Sn2NbSe2S4 (C2/m), +1.5% (001) biaxial strain, out-of-plane dimension fixed by r²SCAN+D3(BJ) -> mean distance to the nearest neighbour 2.551 Å, shortest distance from S to its first shell of neighbours 2.518 Å, longest distance from S to its first shell of neighbours 2.635 Å
Zr4TiHfSi4 (P4/m), -2% (001) biaxial strain by HSE03 -> theoretical band gap 0.00 eV
Ga2In2S5Se (C2) by PET-OMat-S+D3(BJ) (machine-learned potential) -> bulk modulus 79 GPa
TaScMg (I4mm) by MS2 -> formation energy 0.15 eV per atom
Zn3Mg2SSe4 (R3m) by r²SCAN+D3(BJ) (remark: doubtful: it includes the strain energy of another functional's geometry) -> formation energy -1.11 eV per atom
Ga2In3Sc2N7 (I4mm), under 4 GPa pressure by DFT-r2SCAN -> lattice constant a 3.181 Å, lattice constant c 31.29 Å, density 7.050 g/cm³, mean distance to the nearest neighbour 2.177 Å, shortest distance from Sc to its first shell of neighbours 2.108 Å, longest distance from Sc to its first shell of neighbours 2.324 Å
C7H4F2Se (P21/m), at 0.5 GPa by HSE06+D3 (remark: without LO-TO splitting) -> highest zone-center phonon 3218 cm⁻¹
Cr2TaBC (Pmc2_1) by MACE-MPA-0 (machine-learned potential) -> lowest optical phonon at the zone centre (negative if imaginary) 32.33 cm⁻¹
Al2HgPo4 (I-4), +1% (001) biaxial strain by DFT-HSE06 -> lattice constant a 6.448 Å, lattice constant c 12.09 Å, density 7.205 g/cm³, mean distance to the nearest neighbour 2.767 Å, shortest distance from Hg to its first shell of neighbours 2.945 Å, longest distance from Hg to its first shell of neighbours 2.945 Å
C2H6Cl2SO (P2_1) by HSE06+D3(BJ) -> theoretical band gap 3.73 eV
Ga3InLa4O12 (P-1) by PET-OMat-S (machine-learned potential) -> bulk modulus 149 GPa
ZnN (F-43m) by DFT-r2SCAN -> density of states within about 0.2 eV of the Fermi level 0.752 states/eV per atom, mean Fermi velocity 4.669 10⁵ m/s
Pb5Ir2 (C2/c) by HSE12s -> theoretical band gap 0.00 eV
CuNiY (Pmma), +2% (100) biaxial strain by r²SCAN+rVV10 -> density of states within about 0.2 eV of the Fermi level 0.595 states/eV per atom, energy relative to the unstrained cell 3.736 meV/atom, mean in-plane stress, positive in tension 1.741 GPa
SnRh (C2/m) by DFT-r2SCAN -> density of states within about 0.2 eV of the Fermi level 0.243 states/eV per atom, mean Fermi velocity 4.852 10⁵ m/s, energy relative to the P213 structure 55.50 meV/atom
Ga2ZnS2TeSe (P1), uniaxial strain ∥ [001]: +1.6%, transverse dimensions constant by DFT-HSE06 -> mean distance to the nearest neighbour 2.381 Å, shortest distance from Ga to its first shell of neighbours 2.314 Å, longest distance from Ga to its first shell of neighbours 2.604 Å